Relaxed structures from a DFT study of the reaction O-WCl4* + AlEt3 → O-WEtCl3* + AlEt2Cl (ligand swap with a co-reactant; following O-H* + WCl5 → O-WCl4* + HCl; the grafted W is bonded to one O and one OH of the surface) on α-cristobalite SiO2(101) with 4.9 single silanols per nm²

They can include metastable forms and reference structures, such as a clean host or a free molecule. Learned potentials proposed many of the starting structures, and made any amorphous part.

A slab (AlC6Cl4H30O64Si32W, net moment 1 μB), relaxed in r2SCAN+rVV10 with the first 40 atoms held:
138
Lattice="12.8567 0 0 -2.0524 12.6918 0 0 0 27.5" pbc="T T F"
H 7.08 2.814 6
H 3.353 5.987 6
H -0.375 9.16 6
H 8.755 12.333 6
H 1.73 0.184 6.474
H 10.859 3.357 6.474
H 7.132 6.53 6.474
H 3.405 9.703 6.474
O 5.86 1.102 7.332
O 2.133 4.275 7.332
O 11.262 7.448 7.332
O 7.535 10.621 7.332
Si 6.589 2.542 7.355
Si 2.862 5.715 7.355
Si -0.866 8.888 7.355
Si 8.264 12.061 7.355
Si 2.254 0.295 7.843
O 9.267 0.518 7.773
Si 11.383 3.467 7.843
O 5.539 3.691 7.773
Si 7.656 6.64 7.843
O 1.812 6.864 7.773
Si 3.929 9.813 7.843
O 10.941 10.037 7.773
O 0 2.816 7.898
O 9.129 5.989 7.898
O 5.402 9.162 7.898
O 1.675 12.335 7.898
Si 5.232 0.017 8.345
O 2.383 1.84 8.29
Si 1.505 3.19 8.345
O 11.512 5.013 8.29
Si 10.634 6.363 8.345
O 7.785 8.186 8.29
Si 6.907 9.536 8.345
O 4.058 11.358 8.29
O 7.806 2.577 8.414
O 4.078 5.75 8.414
O 0.351 8.923 8.414
O 9.481 12.096 8.414
Si 1.653 8.064 8.846
Si 9.103 1.715 8.859
O 10.405 2.671 8.865
Si 5.379 4.894 8.858
O 6.681 5.849 8.862
O 2.949 9.029 8.862
Si 10.784 11.237 8.854
O -0.776 12.199 8.86
O 5.217 0.679 9.82
O 1.48 3.84 9.818
O 10.609 7.003 9.826
O 6.973 10.208 9.801
O 1.494 7.46 10.333
O 8.893 1.122 10.352
O 5.194 4.354 10.372
O 10.658 10.643 10.354
O 5.458 8.551 11.154
Si 6.256 9.957 11.209
Si 4.534 0.534 11.269
O -0.015 2.285 11.323
Si 0.795 3.685 11.27
O 9.174 5.38 11.319
Si 9.946 6.804 11.283
O 1.609 11.858 11.291
O 5.21 11.163 11.48
O 3.6 1.79 11.622
O -0.181 4.935 11.57
O 8.943 8.035 11.608
Si 9.354 1.331 11.895
Si 5.657 4.601 11.91
Si 1.948 7.763 11.857
Si 11.068 10.936 11.897
O 10.827 0.738 12.149
O 2.055 9.366 12.068
O 9.44 2.898 12.247
O 7.105 3.962 12.185
O 3.419 7.192 12.18
O -1.679 12.516 12.169
O 5.796 6.175 12.255
Si 4.978 7.554 12.348
O -0.328 10.348 12.29
O 5.719 0.444 12.372
Si 12.364 1.17 12.408
O 1.98 3.74 12.364
Si 8.663 4.302 12.431
O 11.121 6.87 12.388
O 7.373 9.998 12.372
Si 1.233 10.707 12.353
Si -0.396 6.039 12.744
Si 8.72 9.174 12.745
Si 4.966 12.24 12.652
O 8.301 0.503 12.838
Si 3.296 2.905 12.773
O 0.872 7.046 12.818
O 9.981 10.181 12.822
O 4.576 3.887 12.877
O 5.286 8.341 13.751
O 1.745 11.285 13.827
O 12.544 1.724 13.913
O 8.902 4.898 13.916
H 4.956 10.383 13.973
O 4.56 11.279 13.977
H 6.163 8.204 14.139
H 0.584 1.877 14.238
O 2.869 2.222 14.175
O -0.724 5.342 14.166
O 8.358 8.522 14.186
H 9.805 4.893 14.257
H 3.537 1.789 14.727
H 9.045 8.071 14.685
H -0.016 5.141 14.788
H -1.222 7.9 14.788
H 1.811 5.736 14.938
Cl 2.496 8.829 15.178
H -0.554 9.464 15.207
W 2.751 11.233 15.383
Cl 5.261 0.812 15.563
C -1.142 8.629 15.599
H 10.71 9.031 15.788
C 1.946 5.725 16.028
H 3.035 5.646 16.148
H 1.611 3.544 16.181
H 0.2 4.505 16.633
C 1.296 4.479 16.657
Al 1.384 7.434 16.889
C -0.516 8.016 16.854
Cl 4.402 10.74 16.867
Cl 1.057 11.34 16.854
H -1.116 7.147 17.162
H 4.419 7.761 17.633
H 1.558 4.398 17.716
H -0.618 8.726 17.685
H 3.904 6.337 18.517
C 3.863 7.43 18.517
C 2.416 7.935 18.494
H 2.4 9.027 18.599
H 1.885 7.567 19.383
H 4.421 7.772 19.394

A slab (AlC6Cl4H30O64Si32W, net moment 1 μB), relaxed in r2SCAN+rVV10 with the first 40 atoms held:
138
Lattice="12.8567 0 0 -2.0524 12.6918 0 0 0 27.5" pbc="T T F"
H 7.08 2.814 6
H 3.353 5.987 6
H -0.375 9.16 6
H 8.755 12.333 6
H 1.73 0.184 6.474
H 10.859 3.357 6.474
H 7.132 6.53 6.474
H 3.405 9.703 6.474
O 5.86 1.102 7.332
O 2.133 4.275 7.332
O 11.262 7.448 7.332
O 7.535 10.621 7.332
Si 6.589 2.542 7.355
Si 2.862 5.715 7.355
Si -0.866 8.888 7.355
Si 8.264 12.061 7.355
Si 2.254 0.295 7.843
O 9.267 0.518 7.773
Si 11.383 3.467 7.843
O 5.539 3.691 7.773
Si 7.656 6.64 7.843
O 1.812 6.864 7.773
Si 3.929 9.813 7.843
O 10.941 10.037 7.773
O 0 2.816 7.898
O 9.129 5.989 7.898
O 5.402 9.162 7.898
O 1.675 12.335 7.898
Si 5.232 0.017 8.345
O 2.383 1.84 8.29
Si 1.505 3.19 8.345
O 11.512 5.013 8.29
Si 10.634 6.363 8.345
O 7.785 8.186 8.29
Si 6.907 9.536 8.345
O 4.058 11.358 8.29
O 7.806 2.577 8.414
O 4.078 5.75 8.414
O 0.351 8.923 8.414
O 9.481 12.096 8.414
Si 1.653 8.064 8.845
Si 9.103 1.715 8.859
O 10.405 2.671 8.865
Si 5.379 4.894 8.858
O 6.681 5.849 8.862
O 2.949 9.028 8.862
Si 10.784 11.237 8.854
O -0.776 12.199 8.86
O 5.217 0.681 9.82
O 1.483 3.839 9.819
O 10.609 7.003 9.826
O 6.973 10.207 9.802
O 1.491 7.461 10.333
O 8.893 1.121 10.352
O 5.194 4.355 10.373
O 10.657 10.642 10.353
O 5.458 8.548 11.154
Si 6.257 9.954 11.21
Si 4.533 0.532 11.268
O -0.017 2.284 11.319
Si 0.796 3.683 11.269
O 9.176 5.378 11.32
Si 9.947 6.803 11.284
O 1.61 11.855 11.284
O 5.211 11.159 11.481
O 3.598 1.786 11.626
O -0.18 4.933 11.568
O 8.944 8.033 11.609
Si 9.353 1.33 11.896
Si 5.657 4.601 11.912
Si 1.946 7.761 11.857
Si 11.067 10.935 11.896
O 10.827 0.737 12.15
O 2.055 9.364 12.07
O 9.439 2.896 12.248
O 7.106 3.964 12.188
O 3.418 7.19 12.177
O -1.679 12.516 12.167
O 5.794 6.174 12.26
Si 4.975 7.554 12.348
O -0.328 10.347 12.288
Si 1.232 10.707 12.349
O 5.719 0.441 12.37
Si 12.363 1.169 12.405
O 1.977 3.735 12.366
Si 8.664 4.302 12.432
O 11.122 6.87 12.389
O 7.373 9.994 12.375
Si -0.396 6.037 12.743
Si 8.721 9.172 12.747
Si 4.965 12.237 12.653
O 8.3 0.501 12.838
Si 3.296 2.903 12.775
O 0.872 7.042 12.819
O 9.981 10.18 12.822
O 4.575 3.885 12.877
O 5.275 8.344 13.751
O 1.743 11.293 13.819
O 12.548 1.725 13.91
O 8.905 4.897 13.917
H 4.949 10.378 13.971
O 4.557 11.276 13.977
H 6.148 8.204 14.148
H 0.59 1.866 14.234
O 2.871 2.223 14.18
O -0.731 5.337 14.162
O 8.364 8.521 14.189
H 9.81 4.896 14.254
H 3.54 1.793 14.732
H 9.056 8.08 14.69
H -0.029 5.088 14.774
H -1.246 7.821 14.895
H 1.809 5.808 15.008
Cl 2.46 8.837 15.175
H -0.598 9.415 15.227
W 2.744 11.24 15.38
Cl 5.277 0.813 15.561
C -1.164 8.589 15.668
H 10.685 8.982 15.861
H 1.445 3.597 16.144
C 1.927 5.757 16.1
H 3.007 5.621 16.239
C 1.2 4.526 16.672
H 0.108 4.631 16.668
Cl 1.042 11.364 16.838
Al 1.407 7.488 16.944
C -0.503 8.043 16.937
Cl 4.38 10.719 16.869
H -1.084 7.181 17.296
H 1.466 4.368 17.72
H -0.598 8.789 17.737
H 3.486 7.839 18.438
C 2.411 8.021 18.558
H 2.309 9.1 18.729
H 2.029 6.183 19.689
C 1.895 7.263 19.793
H 0.827 7.436 19.955
H 2.407 7.556 20.715

A slab (AlC6Cl4H30O64Si32W, net moment 1 μB), relaxed in r2SCAN+rVV10 with the first 40 atoms held:
138
Lattice="12.8567 0 0 -2.0524 12.6918 0 0 0 27.5" pbc="T T F"
H 7.08 2.814 6
H 3.353 5.987 6
H -0.375 9.16 6
H 8.755 12.333 6
H 1.73 0.184 6.474
H 10.859 3.357 6.474
H 7.132 6.53 6.474
H 3.405 9.703 6.474
O 5.86 1.102 7.332
O 2.133 4.275 7.332
O 11.262 7.448 7.332
O 7.535 10.621 7.332
Si 6.589 2.542 7.355
Si 2.862 5.715 7.355
Si -0.866 8.888 7.355
Si 8.264 12.061 7.355
Si 2.254 0.295 7.843
O 9.267 0.518 7.773
Si 11.383 3.467 7.843
O 5.539 3.691 7.773
Si 7.656 6.64 7.843
O 1.812 6.864 7.773
Si 3.929 9.813 7.843
O 10.941 10.037 7.773
O 0 2.816 7.898
O 9.129 5.989 7.898
O 5.402 9.162 7.898
O 1.675 12.335 7.898
Si 5.232 0.017 8.345
O 2.383 1.84 8.29
Si 1.505 3.19 8.345
O 11.512 5.013 8.29
Si 10.634 6.363 8.345
O 7.785 8.186 8.29
Si 6.907 9.536 8.345
O 4.058 11.358 8.29
O 7.806 2.577 8.414
O 4.078 5.75 8.414
O 0.351 8.923 8.414
O 9.481 12.096 8.414
Si 1.653 8.065 8.846
Si 9.102 1.715 8.858
O 10.406 2.67 8.866
Si 5.379 4.894 8.859
O 6.681 5.849 8.862
O 2.95 9.028 8.862
Si 10.785 11.237 8.855
O -0.776 12.2 8.86
O 5.21 0.684 9.818
O 1.479 3.835 9.819
O 10.617 7 9.826
O 6.981 10.202 9.804
O 8.883 1.121 10.35
O 1.485 7.474 10.337
O 5.196 4.362 10.376
O 10.663 10.643 10.356
O 5.466 8.537 11.151
Si 6.266 9.943 11.211
Si 4.534 0.528 11.269
O -0.005 2.277 11.338
Si 0.798 3.681 11.274
O 9.191 5.365 11.317
Si 9.958 6.793 11.283
O 1.613 11.848 11.285
O 5.218 11.146 11.478
O 3.599 1.777 11.643
O -0.185 4.929 11.564
O 8.948 8.019 11.6
Si 9.353 1.318 11.892
Si 5.661 4.602 11.915
Si 1.945 7.766 11.861
Si 11.069 10.93 11.902
O 10.826 0.72 12.124
O 2.061 9.365 12.098
O 7.112 3.966 12.184
O 3.416 7.185 12.167
O -1.681 12.508 12.183
O 9.44 2.883 12.254
O 5.795 6.174 12.276
Si 4.971 7.551 12.346
O -0.324 10.345 12.3
O 5.729 0.432 12.358
Si 12.355 1.16 12.412
O 1.988 3.742 12.361
Si 8.672 4.293 12.43
O 11.13 6.864 12.389
O 7.378 9.976 12.379
Si 1.235 10.711 12.361
Si 4.97 12.225 12.647
Si -0.386 6.029 12.745
Si 8.727 9.15 12.744
O 8.306 0.485 12.838
Si 3.299 2.905 12.783
O 0.875 7.045 12.825
O 9.984 10.162 12.82
O 4.583 3.882 12.879
O 5.246 8.356 13.749
O 1.745 11.318 13.825
O 12.491 1.705 13.923
O 8.917 4.892 13.914
H 4.919 10.347 13.947
O 4.551 11.257 13.964
O -0.646 5.274 14.149
O 2.874 2.248 14.197
H 6.112 8.216 14.161
O 8.373 8.483 14.18
H 0.507 1.944 14.256
H 9.818 4.862 14.259
H 3.547 1.825 14.749
H 9.058 7.999 14.654
H -0.852 8.337 14.688
H -0.06 5.474 14.891
H 1.728 5.712 15.241
Cl 2.397 8.893 15.285
W 2.761 11.296 15.374
Cl 5.359 0.859 15.484
H 10.124 9.629 15.733
H 11.172 7.284 15.801
C -1.053 8.186 15.758
C 1.536 5.958 16.295
C 11.024 9.39 16.309
H -1.222 10.295 16.309
H -0.099 4.523 16.71
H 2.549 6.115 16.691
Al 0.666 7.722 16.665
H 1.508 3.84 16.908
Cl 4.405 10.775 16.863
Cl 1.101 11.542 16.864
C 0.921 4.755 17.035
H 10.712 9.223 17.341
H 0.859 4.951 18.108
H 1.934 9.037 18.446
C 1.083 8.345 18.496
H -0.394 9.901 18.914
H 1.482 7.463 19.016
C -0.028 8.969 19.348
H -0.892 8.304 19.439
H 0.306 9.196 20.365

A slab (AlC6Cl4H30O64Si32W, net moment 1 μB), relaxed in r2SCAN+rVV10 with the first 40 atoms held:
138
Lattice="12.8567 0 0 -2.0524 12.6918 0 0 0 27.5" pbc="T T F"
H 7.08 2.814 6
H 3.353 5.987 6
H -0.375 9.16 6
H 8.755 12.333 6
H 1.73 0.184 6.474
H 10.859 3.357 6.474
H 7.132 6.53 6.474
H 3.405 9.703 6.474
O 5.86 1.102 7.332
O 2.133 4.275 7.332
O 11.262 7.448 7.332
O 7.535 10.621 7.332
Si 6.589 2.542 7.355
Si 2.862 5.715 7.355
Si -0.866 8.888 7.355
Si 8.264 12.061 7.355
Si 2.254 0.294 7.843
O 9.266 0.518 7.774
Si 11.383 3.467 7.843
O 5.539 3.691 7.774
Si 7.656 6.64 7.843
O 1.812 6.864 7.774
Si 3.929 9.813 7.843
O 10.942 10.037 7.774
O 0 2.816 7.898
O 9.129 5.989 7.898
O 5.402 9.162 7.898
O 1.675 12.335 7.898
Si 5.232 0.017 8.345
O 2.383 1.84 8.29
Si 1.505 3.19 8.345
O 11.512 5.013 8.29
Si 10.634 6.363 8.345
O 7.785 8.186 8.29
Si 6.907 9.536 8.345
O 4.058 11.358 8.29
O 7.806 2.577 8.414
O 4.078 5.75 8.414
O 0.351 8.923 8.414
O 9.48 12.096 8.414
Si 1.654 8.063 8.849
Si 9.102 1.716 8.863
O 10.406 2.672 8.866
Si 5.373 4.893 8.856
O 6.682 5.841 8.864
O 2.95 9.027 8.864
Si 10.784 11.24 8.86
O -0.774 12.199 8.86
O 5.224 0.674 9.82
O 1.533 3.859 9.802
O 6.972 10.208 9.799
O 10.598 6.964 9.851
O 1.493 7.456 10.338
O 8.902 1.152 10.37
O 5.129 4.349 10.356
O 10.651 10.693 10.379
O 5.521 8.492 11.149
O 0.023 2.208 11.183
Si 0.829 3.613 11.219
Si 6.272 9.925 11.211
Si 4.554 0.484 11.271
Si 9.966 6.764 11.328
O 1.654 11.792 11.268
O 9.165 5.357 11.379
O -0.193 4.828 11.53
O 5.202 11.104 11.495
O 3.593 1.719 11.632
O 8.998 8.003 11.696
Si 9.344 1.323 11.924
Si 5.625 4.548 11.887
Si 1.972 7.727 11.864
Si 11.071 10.946 11.93
O 7.073 3.87 12.054
O 2.036 9.316 12.124
O 10.843 0.776 12.161
O 3.452 7.169 12.155
O 5.804 6.109 12.27
Si 5.014 7.511 12.348
O -0.322 10.353 12.285
O -1.68 12.521 12.279
O 5.744 0.41 12.365
Si 12.384 1.199 12.363
O 9.406 2.875 12.36
O 1.969 3.666 12.351
Si 8.589 4.27 12.444
O 11.18 6.787 12.408
O 7.403 9.996 12.355
Si 1.247 10.687 12.373
Si -0.34 5.943 12.686
Si 4.97 12.184 12.671
O 8.32 0.44 12.84
Si 3.289 2.835 12.78
O 0.919 6.937 12.808
Si 8.728 9.173 12.796
O 9.989 10.183 12.849
O 4.561 3.828 12.871
O 5.315 8.301 13.745
O -0.231 1.982 13.779
O 1.745 11.291 13.823
O 8.722 4.943 13.904
H -0.417 4.125 14.016
H 4.939 10.335 13.992
O 4.561 11.239 13.994
O -0.508 5.093 14.103
H 6.202 8.201 14.128
H 0.659 1.906 14.161
O 2.828 2.16 14.171
O 8.314 8.583 14.243
H -0.642 8.402 14.627
H 3.485 1.712 14.734
H 9.024 4.428 14.662
H 10.164 6.908 14.775
H 8.966 8.081 14.764
H 2.016 5.159 15.224
H 10.532 3.332 15.303
Cl 2.519 8.864 15.287
H 10.931 9.352 15.359
W 2.719 11.182 15.413
Cl 5.197 0.814 15.533
C -1.308 8.456 15.494
C 10.742 7.163 15.675
Al 11.784 5.5 15.995
H 1.518 3.736 16.126
C 1.792 4.791 16.231
C 10.681 3.856 16.263
H -0.667 8.639 16.358
H 10.018 7.271 16.495
H 9.674 4.149 16.601
H 2.732 4.814 16.792
Cl 0.995 11.338 16.846
H 12.235 2.483 16.949
C 0.678 5.614 16.897
Cl 4.402 10.872 16.923
H 1.001 6.659 16.967
C 11.25 2.839 17.264
H 10.614 1.959 17.39
H 0.565 5.282 17.938
H 11.383 3.287 18.252

A slab (C2Cl3H20O64Si32W, net moment 1 μB), relaxed in r2SCAN+rVV10 with the first 40 atoms held:
122
Lattice="12.8567 0 0 -2.0524 12.6918 0 0 0 27.5" pbc="T T F"
H 7.08 2.814 6
H 3.353 5.987 6
H -0.375 9.16 6
H 8.755 12.333 6
H 1.73 0.184 6.474
H 10.859 3.357 6.474
H 7.132 6.53 6.474
H 3.405 9.703 6.474
O 5.86 1.102 7.332
O 2.133 4.275 7.332
O 11.262 7.448 7.332
O 7.535 10.621 7.332
Si 6.589 2.542 7.355
Si 2.862 5.715 7.355
Si -0.866 8.888 7.355
Si 8.264 12.061 7.355
Si 2.254 0.295 7.843
O 9.267 0.518 7.773
Si 11.383 3.467 7.843
O 5.539 3.691 7.773
Si 7.656 6.64 7.843
O 1.812 6.864 7.773
Si 3.929 9.813 7.843
O 10.941 10.037 7.773
O 0 2.816 7.898
O 9.129 5.989 7.898
O 5.402 9.162 7.898
O 1.675 12.335 7.898
Si 5.232 0.017 8.345
O 2.383 1.84 8.29
Si 1.505 3.19 8.345
O 11.512 5.013 8.29
Si 10.634 6.363 8.345
O 7.785 8.186 8.29
Si 6.907 9.536 8.345
O 4.058 11.358 8.29
O 7.806 2.577 8.414
O 4.078 5.75 8.414
O 0.351 8.923 8.414
O 9.481 12.096 8.414
Si 1.652 8.062 8.848
Si 9.106 1.718 8.858
O 10.407 2.675 8.863
Si 5.378 4.893 8.856
O 6.68 5.848 8.862
O 2.948 9.026 8.862
Si 10.782 11.238 8.854
O -0.775 12.195 8.863
O 5.215 0.659 9.83
O 1.493 3.856 9.808
O 10.639 7.009 9.822
O 6.951 10.186 9.815
O 1.477 7.451 10.331
O 8.924 1.15 10.362
O 5.19 4.34 10.365
O 10.617 10.658 10.356
Si 0.802 3.653 11.245
O 5.414 8.576 11.21
Si 6.232 9.973 11.234
Si 4.547 0.502 11.289
O 0.029 2.228 11.259
O 9.159 5.381 11.256
Si 9.946 6.797 11.259
O 1.63 11.818 11.311
O 5.23 11.209 11.504
O 3.586 1.752 11.623
O -0.221 4.863 11.561
O 8.937 8.021 11.568
Si 9.364 1.375 11.91
Si 5.641 4.596 11.903
Si 1.92 7.723 11.865
Si 11.036 10.908 11.902
O 2.024 9.319 12.108
O 10.841 0.795 12.196
O 7.1 3.974 12.186
O 5.776 6.17 12.237
O 3.39 7.149 12.181
O -0.356 10.305 12.238
O -1.702 12.48 12.23
O 9.455 2.946 12.267
O 1.974 3.725 12.349
O 5.719 0.452 12.401
Si 12.394 1.174 12.399
Si 8.653 4.338 12.401
O 11.097 6.838 12.396
Si 4.939 7.542 12.374
O 7.367 9.987 12.389
Si 1.204 10.67 12.357
Si -0.43 5.976 12.726
Si 8.697 9.127 12.73
Si 4.985 12.266 12.707
O 8.306 0.57 12.841
Si 3.288 2.878 12.76
O 0.842 6.97 12.802
O 9.959 10.136 12.831
O 4.566 3.864 12.865
O 5.217 8.256 13.813
O -0.185 1.823 13.863
O 8.91 5.02 13.857
O 1.607 11.231 13.857
H 0.745 1.861 14.137
O -0.772 5.258 14.145
O 8.354 8.39 14.141
H 5.094 10.538 14.142
O 4.656 11.398 14.061
O 2.826 2.215 14.161
H 9.817 4.968 14.19
H 6.112 8.157 14.168
H 8.753 7.531 14.312
H -0.285 4.465 14.39
H 3.451 1.698 14.703
Cl 2.061 8.704 15.318
H -0.733 10.253 15.346
H -0.664 12.021 15.364
W 2.363 10.997 15.527
Cl 4.791 0.617 15.839
C -0.615 11.127 15.989
H -1.464 11.155 16.677
C 0.695 11.065 16.787
Cl 4.048 10.594 16.996
H 0.713 10.162 17.404
H 0.791 11.94 17.435

A slab (C2Cl3H20O64Si32W, net moment 1 μB), relaxed in r2SCAN+rVV10 with the first 40 atoms held:
122
Lattice="12.8567 0 0 -2.0524 12.6918 0 0 0 27.5" pbc="T T F"
H 7.08 2.814 6
H 3.353 5.987 6
H -0.375 9.16 6
H 8.755 12.333 6
H 1.73 0.184 6.474
H 10.859 3.357 6.474
H 7.132 6.53 6.474
H 3.405 9.703 6.474
O 5.86 1.102 7.332
O 2.133 4.275 7.332
O 11.262 7.448 7.332
O 7.535 10.621 7.332
Si 6.589 2.542 7.355
Si 2.862 5.715 7.355
Si -0.866 8.888 7.355
Si 8.264 12.061 7.355
Si 2.254 0.295 7.843
O 9.267 0.518 7.773
Si 11.383 3.467 7.843
O 5.539 3.691 7.773
Si 7.656 6.64 7.843
O 1.812 6.864 7.773
Si 3.929 9.813 7.843
O 10.941 10.037 7.773
O 0 2.816 7.898
O 9.129 5.989 7.898
O 5.402 9.162 7.898
O 1.675 12.335 7.898
Si 5.232 0.017 8.345
O 2.383 1.84 8.29
Si 1.505 3.19 8.345
O 11.512 5.013 8.29
Si 10.634 6.363 8.345
O 7.785 8.186 8.29
Si 6.907 9.536 8.345
O 4.058 11.358 8.29
O 7.806 2.577 8.414
O 4.078 5.75 8.414
O 0.351 8.923 8.414
O 9.481 12.096 8.414
Si 1.652 8.063 8.848
Si 9.106 1.718 8.858
O 10.407 2.675 8.863
Si 5.378 4.893 8.856
O 6.68 5.848 8.862
O 2.948 9.026 8.862
Si 10.782 11.238 8.854
O -0.775 12.195 8.863
O 5.215 0.66 9.83
O 1.493 3.854 9.809
O 10.639 7.009 9.822
O 6.951 10.186 9.814
O 1.479 7.451 10.331
O 8.923 1.15 10.362
O 5.19 4.342 10.365
O 10.617 10.657 10.355
Si 0.8 3.654 11.246
O 5.412 8.579 11.211
Si 6.231 9.976 11.233
Si 4.545 0.505 11.287
O 0.023 2.232 11.263
O 9.156 5.384 11.257
Si 9.945 6.799 11.259
O 1.627 11.822 11.309
O 5.231 11.213 11.501
O 3.586 1.756 11.621
O -0.219 4.868 11.559
O 8.937 8.024 11.567
Si 9.362 1.375 11.91
Si 5.641 4.599 11.903
Si 1.92 7.726 11.866
Si 11.035 10.91 11.901
O 2.023 9.323 12.103
O 10.838 0.795 12.198
O 7.098 3.977 12.189
O 5.775 6.174 12.236
O 3.389 7.153 12.186
O -0.357 10.308 12.241
O -1.704 12.483 12.226
O 9.454 2.947 12.264
O 5.716 0.453 12.401
Si 12.391 1.175 12.401
O 1.971 3.725 12.352
Si 8.652 4.339 12.401
O 11.096 6.84 12.397
Si 4.939 7.545 12.376
O 7.366 9.99 12.388
Si 1.203 10.673 12.355
Si -0.43 5.98 12.725
Si 8.696 9.131 12.73
Si 4.983 12.268 12.706
O 8.302 0.573 12.842
Si 3.288 2.881 12.759
O 0.84 6.975 12.802
O 9.959 10.139 12.831
O 4.564 3.869 12.865
O 5.218 8.258 13.815
O -0.189 1.819 13.867
O 8.912 5.018 13.859
O 1.607 11.235 13.854
H 0.74 1.856 14.143
O -0.773 5.261 14.144
O 8.352 8.394 14.14
H 5.089 10.536 14.139
O 4.652 11.397 14.057
O 2.834 2.216 14.163
H 9.82 4.964 14.19
H 6.114 8.16 14.168
H 8.762 7.542 14.319
H -0.274 4.479 14.398
H 3.467 1.708 14.704
Cl 2.039 8.714 15.317
H -0.853 10.812 15.29
W 2.366 11.004 15.523
H -0.392 12.506 15.503
Cl 4.813 0.623 15.833
C -0.55 11.56 16.025
H -1.378 11.7 16.723
C 0.705 11.116 16.789
Cl 4.049 10.583 16.989
H 0.54 10.149 17.268
H 0.955 11.856 17.557

A slab (C2Cl3H20O64Si32W, net moment 1 μB), relaxed in r2SCAN+rVV10 with the first 40 atoms held:
122
Lattice="12.8567 0 0 -2.0524 12.6918 0 0 0 27.5" pbc="T T F"
H 7.08 2.814 6
H 3.353 5.987 6
H -0.375 9.16 6
H 8.755 12.333 6
H 1.73 0.184 6.474
H 10.859 3.357 6.474
H 7.132 6.53 6.474
H 3.405 9.703 6.474
O 5.86 1.102 7.332
O 2.133 4.275 7.332
O 11.262 7.448 7.332
O 7.535 10.621 7.332
Si 6.589 2.542 7.355
Si 2.862 5.715 7.355
Si -0.866 8.888 7.355
Si 8.264 12.061 7.355
Si 2.254 0.295 7.843
O 9.267 0.518 7.773
Si 11.383 3.467 7.843
O 5.539 3.691 7.773
Si 7.656 6.64 7.843
O 1.812 6.864 7.773
Si 3.929 9.813 7.843
O 10.941 10.037 7.773
O 0 2.816 7.898
O 9.129 5.989 7.898
O 5.402 9.162 7.898
O 1.675 12.335 7.898
Si 5.232 0.017 8.345
O 2.383 1.84 8.29
Si 1.505 3.19 8.345
O 11.512 5.013 8.29
Si 10.634 6.363 8.345
O 7.785 8.186 8.29
Si 6.907 9.536 8.345
O 4.058 11.358 8.29
O 7.806 2.577 8.414
O 4.078 5.75 8.414
O 0.351 8.923 8.414
O 9.481 12.096 8.414
Si 1.652 8.063 8.847
Si 9.106 1.718 8.858
O 10.407 2.675 8.863
Si 5.378 4.893 8.856
O 6.681 5.848 8.862
O 2.949 9.026 8.862
Si 10.782 11.237 8.854
O -0.775 12.195 8.863
O 5.216 0.661 9.83
O 1.491 3.854 9.809
O 10.639 7.008 9.823
O 6.953 10.188 9.813
O 1.48 7.452 10.331
O 8.923 1.15 10.363
O 5.189 4.343 10.366
O 10.618 10.655 10.355
Si 0.8 3.655 11.247
O 5.417 8.576 11.206
Si 6.233 9.974 11.231
Si 4.546 0.505 11.287
O 0.024 2.233 11.266
O 9.158 5.38 11.258
Si 9.945 6.796 11.26
O 1.625 11.823 11.307
O 5.229 11.209 11.499
O 3.587 1.756 11.621
O -0.218 4.87 11.563
O 8.936 8.021 11.567
Si 9.361 1.373 11.911
Si 5.64 4.598 11.904
Si 1.922 7.728 11.865
Si 11.036 10.908 11.901
O 2.025 9.325 12.102
O 10.837 0.793 12.198
O 7.098 3.976 12.187
O 5.776 6.172 12.24
O 3.391 7.155 12.185
O -0.356 10.307 12.24
O -1.704 12.481 12.224
O 9.451 2.943 12.269
O 5.717 0.45 12.4
Si 12.39 1.173 12.401
O 1.973 3.726 12.352
Si 8.651 4.337 12.402
O 11.095 6.839 12.398
Si 4.941 7.546 12.374
O 7.368 9.99 12.386
Si 1.203 10.674 12.354
Si -0.428 5.983 12.727
Si 8.696 9.129 12.729
Si 4.982 12.263 12.705
O 8.302 0.567 12.842
Si 3.288 2.88 12.76
O 0.842 6.979 12.801
O 9.959 10.136 12.83
O 4.564 3.868 12.866
O 5.222 8.265 13.81
O -0.189 1.811 13.869
O 8.907 5.018 13.859
O 1.61 11.236 13.853
H 0.741 1.854 14.142
O -0.768 5.27 14.149
O 8.348 8.392 14.139
H 5.079 10.52 14.123
O 4.652 11.388 14.054
O 2.829 2.215 14.161
H 9.812 4.96 14.196
H 6.119 8.17 14.162
H 8.75 7.534 14.314
H -0.25 4.507 14.42
H 3.457 1.7 14.702
Cl 2.061 8.711 15.314
H -0.736 10.31 15.335
H -0.638 12.076 15.367
W 2.372 11.004 15.52
Cl 4.81 0.624 15.827
C -0.604 11.176 15.985
H -1.452 11.213 16.673
C 0.705 11.086 16.783
Cl 4.05 10.597 16.996
H 0.708 10.179 17.394
H 0.815 11.955 17.436
